Compound, Space group, Case, Method, Remark, Result
SrN3Cl, P21/m, -, r2SCAN, -, maximum zone-centre vibrational frequency of the computational cell 2164 cm-1
Nb2PdSi2, Immm, -1.5% uniaxial strain along [100], HSE06, without LO-TO splitting, highest optical phonon frequency at Γ 502 cm-1
RuRh2Ta, "P4/mmm, no. 123", on the lattice of TaRh2Ni, HSE06, -, density of states N(E) averaged over approximately E_F ± 0.2 eV 0.505 states/eV per atom; avg. Fermi velocity v_F 6.103 10⁵ m/s
WGeSi, C2/c, -, PBEsol, -, E_f -0.08 eV per atom
Hg5MgSe4Te2, "P31m, no. 157", -, SevenNet-l3i5 (machine-learned potential), -, E_f -0.33 eV per atom
Ga2CdZnZr8, "P422, no. 89", -, HSE06, -, V/N 20.9 Å³ per atom
Ge7Sb, "R3m, no. 160", -, r2SCAN, -, V/N 20.6 Å³ per atom
Mo5Nb2V, "I4/mmm, no. 139", -, PBEsol, -, elastic stiffness c33 436.7 GPa; elastic stiffness c44 78.04 GPa; ν_VRH 0.323; polycrystalline longitudinal elastic wave velocity v_l 6.293 km s⁻¹; polycrystalline shear wave velocity 3.218 km s⁻¹; θ_D from elastic constants 430.6 K
InB4PSb2As2, "P1, no. 1", -, r2SCAN, -, V/N 17.2 Å³ per atom
Al2InP2As, "P3m1, no. 156", +4.5% biaxial strain in the (10-10) plane, PBEsol, -, "total energy per atom referenced to zero strain 38.80 meV atom⁻¹; average in-plane normal stress (+ tensile, − compressive) 5.789 GPa"
YLaGeSe, "R3m, no. 160", -, PBEsol, doubtful, electrical resistivity at 300 K 53.2 μΩ cm
V2ScMgN, "P4/mmm, no. 123", -, r2SCAN, -, mass density 4.322 g cm⁻³; ⟨d_NN⟩ 2.207 Å; unit-cell edge length a 3.983 Å; cell length c 4.485 Å; average of the 2 shortest interatomic distances from the V site 1.991 Å